formula  symmetry  system  theory  remark  result  observed
CuPt5  P-6m2  -  PBEsol  -  mean atomic volume 14.6 Å3/atom  -
BrDyI  P2_1/m  at the lattice parameters of LaIBr  rVV10  -  average nearest-neighbor distance ⟨d_NN⟩ 3.021 Å; average of the 6 shortest interatomic distances from the Dy site 3.056 Å  -
Ca4O10Zr3  I4/mmm  pressure: 6 GPa  r2SCAN+rVV10  -  average electron effective mass 0.53 m0  -
Ag2GeTe3  Cmc2_1  biaxially strained by -4.5% in the (100) plane  optB88-vdW  doubtful: the gap is so narrow that the bands may be crossed or inverted  calculated energy band gap 0.02 eV  unstrained Ag2GeTe3 (phase not stated): band gap = 0.25 eV (existence of the compound disputed)